First-principles data

formula & space group & method & result \\
\hline
S$_{2}$Sc$_{4}$Se & R$\bar{3}$m & r2SCAN meta-GGA & imaginary part of the dielectric constant due to interband transitions at 3 eV 5.3; imaginary part of the dielectric constant due to interband transitions at 5 eV 7.4 \\
BaInNi$_{2}$ & P6$_{3}$/mmc & r2SCAN meta-GGA & imaginary part of the dielectric constant due to interband transitions at 3 eV 5.9; imaginary part of the dielectric constant due to interband transitions at 5 eV 4.1 \\
LaNiP$_{2}$Rh & P4/nmm & r2SCAN meta-GGA & imaginary part of the dielectric constant due to interband transitions at 0.5 eV 44; imaginary part of the dielectric constant due to interband transitions at 0.75 eV 40; imaginary part of the dielectric constant due to interband transitions at 1 eV 37; imaginary part of the dielectric constant due to interband transitions at 1.25 eV 22; imaginary part of the dielectric constant due to interband transitions at 1.5 eV 18; imaginary part of the dielectric constant due to interband transitions at 2 eV 21 \\
Ba$_{3}$Bi$_{3}$Sn$_{2}$ & C2/m & r²SCAN+rVV10 & imaginary part of the dielectric constant due to interband transitions at 3 eV 12; imaginary part of the dielectric constant due to interband transitions at 5 eV 6.2 \\
PdSe$_{2}$Sn & Pmn2$_{1}$ & r2SCAN meta-GGA & imaginary part of the dielectric constant due to interband transitions at 3 eV 16; imaginary part of the dielectric constant due to interband transitions at 5 eV 7.3 \\
Bi$_{4}$Ca$_{12}$N$_{3}$S & Im$\bar{3}$m & r²SCAN+rVV10 & imaginary part of the dielectric constant due to interband transitions at 0.5 eV 12; imaginary part of the dielectric constant due to interband transitions at 0.75 eV 1.9; imaginary part of the dielectric constant due to interband transitions at 1 eV 1.7; imaginary part of the dielectric constant due to interband transitions at 1.25 eV 2.0; imaginary part of the dielectric constant due to interband transitions at 1.5 eV 1.1; imaginary part of the dielectric constant due to interband transitions at 2 eV 1.9 \\
AlIrSc$_{4}$Zn$_{2}$ & R$\bar{3}$m & r2SCAN meta-GGA & imaginary part of the dielectric constant due to interband transitions at 3 eV 13; imaginary part of the dielectric constant due to interband transitions at 5 eV 10 \\
Cd$_{2}$In$_{2}$Li$_{2}$PtRh & P$\bar{4}$m2 & r2SCAN meta-GGA & imaginary part of the dielectric constant due to interband transitions at 3 eV 9.5; imaginary part of the dielectric constant due to interband transitions at 5 eV 5.3 \\